Within BEEF-vdW, Hf2ZrNi (100) in Pnma (8.8 Å thick film) is found to have a DOS within ~0.2 eV of EF of 1.096 states/eV per atom.